We ran DFT-HSE06 on Ag1 Ge1 Rh2 in Fm-3m and found that its volume is 14.4 Å³/atom.
We ran DFT-HSE06 on Hg2 Pb1 Se6 Zn3 in Pmm2 (on the lattice of CdHg2Zn3Se6) and found that its calculated lowest direct band-gap energy E_dir is 1.456 eV and its median optical transition energy is 5.459 eV.
When B3 Fe4 in C2/c (+3% shear strain between [001] and [010]) is calculated with DFT-PBEsol, the ⟨d_NN⟩ is 1.948 Å, the d_min(B–first shell) is 1.802 Å and the distance from boron to the furthest atom in its first coordination sphere is 2.365 Å.
When As2 C1 Sc4 in I4/mmm (on the lattice of Sc4CSb2) is calculated with WC, the N(E) within ~0.2 eV of E_F is 0.941 states/eV per atom.